First-principles data

compound  symmetry  theory  computed direct band gap [eV]
MgZnSn4O10  Amm2  DFT-LDA  1.548